First-principles data

formula & case & method & remark & energy of adsorption before reaction (negative = favourable) [eV] \\
\hline
(100) silicon with a 2×1 dimer reconstruction and every dimer atom singly H-terminated & etch step (*Si)SiBr3 + HBr(g) → *SiH + SiBr4(g) (HBr breaking the last Si-Si back bond; once the site has reacted with 2 HBr), 1.18 nm² cell & rev-vdW-DF2//r²SCAN+rVV10 & not checked against measurements & -0.22 \\